Simulation summary

- Ta3W2Mo4 (P-3m1, No. 164): MACE-MPA-0 (machine-learned potential) bulk modulus K 320 GPa